Computed values

splitting of chemisorbed C2H6 into adsorbed C2H5 and a hydrogen adatom on Al-terminated NiAl(100) / optB88-vdW//rev-vdW-DF2 (remark: not checked against measurements) / energy change of the surface reaction, each species adsorbed on its own: -0.69 eV
CH3NH2* dissociation to CH3* + NH2* on Ni2Al3(10-11)-Al / rev-vdW-DF2 (remark: not checked against measurements) / energy change of the surface reaction, each species adsorbed on its own: -1.54 eV
reaction Hf(MeCp)2(NH3)* → Hf(MeCp)2(NH2)* + H* on Hf/N-terminated HfN(100) / RPBE//rev-vdW-DF2 (remark: this method puts whole depositions too far uphill) / energy change of the surface reaction, each species adsorbed on its own: -2.19 eV
surface dissociation step SiCl2I* + * → SiClI* + Cl* on Co/Si-terminated CoSi2(110) / optB88-vdW//rev-vdW-DF2 (remark: not checked against measurements) / energy change of the surface reaction, each species adsorbed on its own: 0.17 eV